First-principles data

Ti2ZrVGe2Si6 (C222)
functional: PET-OMat-S (machine-learned potential)
cell volume per atom: 15.0 Å³/atom